Simulation summary

Calculations on O$_{5}$Sc$_{2}$Zn$_{2}$ in Cc, #9 with r2SCAN yield a ΔH$_{f}$ of -2.8 eV atom⁻¹.
With r2SCAN+rVV10, we obtain for In2Sn2O5 in C2/c a ρ of 6.28 g/cm3, an energy above the convex hull of competing phases of 60 meV atom⁻¹ and a cohesion energy of 4.59 eV atom⁻¹.
Calculations on As$_{2}$GaMn in I$\bar{4}$2d, #122 with r2SCAN yield a shear modulus of elasticity of 9 GPa and a Young's modulus of 27 GPa.
With r2SCAN+rVV10, we obtain for CeScCdH7 in C2/m (remark: the magnetic order is undecided) a magnetic moment of 0.1 μB per atom.
With r2SCAN+U, we obtain for F$_{4}$NiPd in P4/mmm, #123 a ΔH$_{f}$ of -1.6 eV atom⁻¹.
With r2SCAN, we obtain for the AlCr$_{2}$Ru$_{3}$(10$\bar{1}$2) surface in P$\bar{3}$m1, #164 a surface energy σ of 2.5 J/m2.
Calculations on TlPb2BiO4 in Cmm2 with r2SCAN+rVV10 yield a magnetic moment of 0.0 μB per atom.
Calculations on AlCrN$_{4}$Zn$_{3}$ in P2$_{1}$/c, #14 with r2SCAN yield a ΔH$_{f}$ of -0.5 eV atom⁻¹.